Simulation summary

Pb₂TeSe (space group P4/mmm, No. 123) / WC / density of states within about 0.2 eV of the Fermi level: 0.712 states/eV per atom